First-principles data

Q: What does r2SCAN+rVV10 give for CF3COOH on the bare p(2×2)-reconstructed Si(100) surface with buckled dimers (coverage 0.85 per nm², reacted: split into C2O2F3 (on Si) and H (on Si), 1 O-H bond opened) (remark: this method missed its lab check; other products may be lower)?
A: The reactive adsorption energy from the gas (negative if exothermic) is -2.97 eV.

Task: estimate the ωB97M-V//r2SCAN+rVV10 result for HCl adsorbed on bare monoclinic ZrO2(-111) (coverage 0.75 per nm², reacted: split into Cl (on Zr) and H (on O), 1 Cl-H bond opened) (remark: not checked against measurements).
Answer: reactive adsorption energy from the gas (negative if exothermic) -2.23 eV

Task: estimate the r2SCAN+rVV10 result for O3 adsorbed on Si0.5Ge0.5(100), with OH on each dimer's Si and H on its Ge, on alternate sides of the row (coverage 0.82 per nm², reacted: split into 3 × O (on Si), 2 O-O bonds opened) (remark: not checked against measurements; one random arrangement of the alloy; other products may be lower).
Answer: reactive adsorption energy from the gas (negative if exothermic) -12.70 eV

Q: What does r2SCAN+rVV10 give for Si2Cl6 on unpassivated, bare Ir(111) (coverage 0.98 per nm², reacted: split into SiCl2 (on Ir), SiCl3 (on Ir) and Cl (on Ir), 1 Si-Si and 2 Si-Cl bonds opened and 1 Si-Cl bond formed) (remark: this method missed its lab check; other products may be lower)?
A: The reactive adsorption energy from the gas (negative if exothermic) is -4.36 eV.

Q: What does rev-vdW-DF2//r2SCAN+rVV10 give for WCl6 on clean α-Al2O3(0001) (coverage 0.73 per nm², reacted: split into WOCl5 (with O from the surface, on Al) and Cl (on Al), 1 W-Cl bond opened) (remark: not checked against measurements; other products may be lower)?
A: The reactive adsorption energy from the gas (negative if exothermic) is -3.02 eV.

Q: What does r2SCAN+rVV10 give for MeCHO adsorbed on amorphous SiO2 with 4.1 OH per nm² (coverage 0.69 per nm², reacted: its O on 1 Si, 1 of its C on 1 O, inserted into a surface bond, and in the surface 1 Si-O bond opened) (remark: this method missed its lab check; one small patch, and a learned potential made the glass; the surface is metastable, as it has a lower form; other products may be lower)?
A: The reactive adsorption energy from the gas (negative if exothermic) is -1.59 eV.

Q: What does rev-vdW-DF2//r2SCAN+rVV10 give for H2Se on the bare p(2×2)-reconstructed Ge(100) surface with buckled dimers (coverage 0.78 per nm², reacted: split into SeH (on Ge) and H (on Ge), 1 Se-H bond opened) (remark: the same calculation in r2SCAN+rVV10 missed its lab check; other products may be lower)?
A: The reactive adsorption energy from the gas (negative if exothermic) is -1.42 eV.

Q: What does rev-vdW-DF2 give for 1,2,4-triazole adsorbed on W(110), with half a layer of O in threefold hollows (2×1) (coverage 0.88 per nm², reacted: split into C2H2N3 (on W) and H (on W), 1 C-H bond opened) (remark: not checked against measurements; other products may be lower)?
A: The reactive adsorption energy from the gas (negative if exothermic) is -1.94 eV.

Q: What does r2SCAN+rVV10 give for MoCl5 on unpassivated, bare Mo(110) (coverage 0.89 per nm², reacted: split into MoCl (on Mo) and 4 × Cl (on Mo), 4 Mo-Cl bonds opened) (remark: this method missed its lab check; other products may be lower)?
A: The reactive adsorption energy from the gas (negative if exothermic) is -8.87 eV.

Q: What does vdW-DF2 give for Sn(NMe2)4 adsorbed on bare TiN(100) (coverage 0.86 per nm², reacted: split into SnC6H18N3 (on Ti) and C2H6N (on Ti), 1 Sn-N bond opened) (remark: the same calculation in r2SCAN+rVV10 missed its lab check; other products may be lower)?
A: The reactive adsorption energy from the gas (negative if exothermic) is -4.26 eV.

Q: What does r2SCAN+rVV10 give for InCl3 adsorbed on the clean Si-Co-Si-terminated CoSi2(111) surface (coverage 0.91 per nm², reacted: split into InCl2 (on Co and Si) and Cl (on Co and Si), 1 In-Cl bond opened) (remark: not checked against measurements; counts from the monomer, though the vapour can be largely dimers; other products may be lower)?
A: The reactive adsorption energy from the gas (negative if exothermic) is -2.90 eV.

Q: What does ωB97M-V//r2SCAN+rVV10 give for HCl over fluorinated m-HfO2(001) (7.6 F_br per nm²) (coverage 0.95 per nm², reacted: split into Cl (on Hf) and H (on O), 1 Cl-H bond opened) (remark: not checked against measurements; one of several forms of this termination; the surface is metastable, as it has a lower form)?
A: The reactive adsorption energy from the gas (negative if exothermic) is -1.47 eV.